First-principles data

Q: What does PBEsol on HSE06 geometries give for N on O's site in bixbyite In2O3 (space group Ia-3) (charge 0, spin 1/2, about C1 symmetry, nucleus: In with 5 O at 2.17 to 2.21 Å and 1 N at 2.19 Å, 2.19 Å from the atom with the most spin)?
A: The ¹¹⁵In nuclear quadrupole coupling constant is 171 MHz and the Voronoi atomic spin population ρ is -0.003 electrons.

Task: estimate the r²SCAN on HSE06 geometries result for Sn substituting for Ga adjacent to F in an interstitial position (Sn_Ga–F_i) in monoclinic InGaZnO4 (IGZO) (space group P2/m) (Ga and Zn ordered in rows, charge +1, spin 1/2, about Cs symmetry, nucleus: In with 6 O at 2.16 to 2.26 Å, 5.15 Å from the atom with the most spin).
Answer: ¹¹⁵In nuclear quadrupole coupling constant 199 MHz and Voronoi atomic spin population ρ -0.001 electrons